Calculated properties

Within ωB97M-V with measured sublimation enthalpies and rev-vdW-DF2's formation energy of the solid, the gas–solid reaction 1 TiF4(g) + 16/3 SiH4(g) → 1 TiSi2(s) + 1/3 SiHF3(g) + 3 SiH3F(g) + 6 H2(g) (remark: this method missed its lab check) is found to have a reaction enthalpy at 298 K of -1.88 eV.